Calculated properties

[r2SCAN+SOC] β-ZrSi, substitutional Cd impurity at the Zr site, doped with 8.33% cadmium: density of states within about 0.4 eV of the Fermi level = 0.368 states/eV per atom
[DFT-PBEsol] K4NaAt5 [R-3m], neutral At vacancy (site 2 of 3), 30-atom cell (remark: doubtful: the moment doesn't fit the electron count, so bands are partly filled on this k-mesh): net spin moment of the cell = 0.778 μB, largest spin moment on one atom = 0.021 μB